According to HSE06, a neutral Cu vacancy in a sheet of CuF3 (32-atom cell) (remark: doubtful: two programs disagree under PBEsol) has a calculated HOMO-LUMO energy gap ΔEHL of 2.557 eV, a M_tot per cell of 11 μB and a largest local spin magnetic moment μ_spin of 1.283 μB.
At the r²SCAN+D3(BJ)-ATM level, a neutral As vacancy (site 1 of 2) in As1 Ga3 P1 Sb1 (space group P3m1) (cell size N_atoms = 36) shows a calculated HOMO-LUMO energy gap ΔEHL of 0.000 eV.
According to HSE06, a neutral F vacancy (site 3 of 5) in F5 Li3 O1 V1 (space group P1) (cell size N_atoms = 30) has a calculated HOMO-LUMO energy gap ΔEHL of 0.196 eV, a M_tot per cell of 4 μB and a largest local spin magnetic moment μ_spin of 1.822 μB.
At the r2SCAN level, P substituting for N (next to 6 Al) in In3GaAl4N8 (space group R-3m) (12.5% P) shows a calculated HOMO-LUMO energy gap ΔEHL of 0.000 eV.
At the PBEsol level, a neutral Ga vacancy (site 5 of 6) in Al2 As1 Ga6 Sb7 (space group P3m1) (cell size N_atoms = 48) (remark: doubtful: the moment doesn't fit the electron count, so bands are partly filled on this k-mesh) shows a calculated HOMO-LUMO energy gap ΔEHL of 0.000 eV.
At the MGGAC level, a Ru-on-Ge substitution in alpha-PbO2-type GeO₂ (on 1 of 8 sublattice sites) shows a calculated HOMO-LUMO energy gap ΔEHL of 0.771 eV.
According to mBEEF, Mg1 Sn1 Yb1 (space group P31m) (remark: 4f levels left out) has a calculated HOMO-LUMO energy gap ΔEHL of 0.000 eV.
At the HSE06 level, Al1 La5 Se8 (space group I4̄) shows a calculated HOMO-LUMO energy gap ΔEHL of 0.875 eV.
According to HSE06, a neutral Al interstitial in GaAl6PAs6 (space group R3m) (42-atom cell) has a calculated HOMO-LUMO energy gap ΔEHL of 0.000 eV.
According to PBEsol, a Se-on-Si substitution in stannite-type Cu₂ZnSiTe₄ (on 1 of 4 sublattice sites) has a calculated HOMO-LUMO energy gap ΔEHL of 0.038 eV.
At the HSEsol level, F substituting for O (site 1 of 4) in Cu3V2O8 (space group P21/c) (1 in 16) (remark: not the ground state) shows a calculated HOMO-LUMO energy gap ΔEHL of 1.277 eV, a M_tot per cell of 5 μB and a largest local spin magnetic moment μ_spin of 0.753 μB.
At the HSE06 level, a Sb-on-Te substitution (site 1 of 4) in Cu1 Ga5 Te8 (space group C2) (on 1 of 24 sublattice sites) shows a calculated HOMO-LUMO energy gap ΔEHL of 0.000 eV.
According to WC, a Si-on-N substitution (6-fold site) in N3 Y1 Zn3 (space group P6₃/mmc) (x_Si = 4.17%) has a calculated HOMO-LUMO energy gap ΔEHL of 0.000 eV.
According to PBEsol, a neutral Se vacancy (site 1 of 2) in Cd1 Se6 Sn5 (space group C2/m) (cell size N_atoms = 36) has a calculated HOMO-LUMO energy gap ΔEHL of 0.000 eV.
At the vdW-DF3-opt1 level, InGa6As7 (space group I-4m2) shows a calculated HOMO-LUMO energy gap ΔEHL of 0.028 eV.
At the HSE06 level, Br substituting for N in InN (space group F-43m) (1 in 16) shows a calculated HOMO-LUMO energy gap ΔEHL of 0.000 eV.
According to HSE06, a neutral Ge vacancy (site 2 of 7) in SiGe (space group P1) (28-atom cell) (remark: doubtful: a label or description may not fit the structure that was computed) has a calculated HOMO-LUMO energy gap ΔEHL of 0.000 eV.
According to HSE06, stannite Cu₂CdSnSe₄ has a calculated HOMO-LUMO energy gap ΔEHL of 0.682 eV.
At the PBEsol level, a Pd-on-Mg substitution in antifluorite Mg₂Si (on 1 of 32 sublattice sites) shows a calculated HOMO-LUMO energy gap ΔEHL of 0.000 eV.
At the BEEF-vdW level, a Mo-on-Ga substitution in 2H-GaAs (on 1 of 18 sublattice sites) shows a calculated HOMO-LUMO energy gap ΔEHL of 0.000 eV.
According to HSE06+D3(BJ), an As-on-Se substitution (site 3 of 7) in S1 Se7 Sn3 Ti1 (space group Pm) (on 1 of 14 sublattice sites) has a calculated HOMO-LUMO energy gap ΔEHL of 0.000 eV.
According to LDA, Hf1 S8 Sn3 (space group Pm) has a calculated HOMO-LUMO energy gap ΔEHL of 0.152 eV.
According to HSE06, an As-on-Se substitution (next to 1 Hg and 3 Zn) in Hg1 Se2 Te2 Zn3 (space group R3m) (x_As = 12.5%) has a calculated HOMO-LUMO energy gap ΔEHL of 0.000 eV.
At the HSE06 level, a neutral Ta vacancy (site 7 of 7) in ordered Ta₁.₇₅Nb₀.₂₅C (space group P3m1) (cell size N_atoms = 48) shows a calculated HOMO-LUMO energy gap ΔEHL of 0.000 eV.
At the HSE06 level, a neutral Hf vacancy in Hf1 Mg1 Pt2 Sb2 (space group Fdd2) (cell size N_atoms = 24) shows a calculated HOMO-LUMO energy gap ΔEHL of 0.000 eV.
According to HSE06, As5 Ga2 In6 P2 Te1 (space group P3m1) (distant dopant pair) has a calculated HOMO-LUMO energy gap ΔEHL of 0.000 eV.
At the HLE16 level, a neutral C interstitial in La2CN3Cl (space group Cmmm) (28-atom cell) shows a calculated HOMO-LUMO energy gap ΔEHL of 0.468 eV.
At the rVV10 level, a neutral Se vacancy (site 4 of 4) in Pt3 S4 Se4 Sn1 (space group Cm) (cell size N_atoms = 36) shows a calculated HOMO-LUMO energy gap ΔEHL of 0.062 eV.
At the r2SCAN level, a neutral native As interstitial in Al2 As3 In3 P2 (space group Imm2) (cell size N_atoms = 30) shows a calculated HOMO-LUMO energy gap ΔEHL of 0.000 eV and a calculated largest energy gap near the Fermi level of 0.270 eV.
At the LDA level, a neutral P vacancy (site 5 of 5) in In6AlP5Sb2 (space group R3m) (42-atom cell) shows a calculated HOMO-LUMO energy gap ΔEHL of 0.000 eV.
At the LDA level, Br substituting for S (site 2 of 6) in PbSnS2 (space group P1) (1 in 12) shows a calculated HOMO-LUMO energy gap ΔEHL of 0.000 eV.
According to r2SCAN, a neutral Ge vacancy in Ge1 Li2 S4 Sn1 (space group Cm) (cell size N_atoms = 32) has a calculated HOMO-LUMO energy gap ΔEHL of 0.350 eV.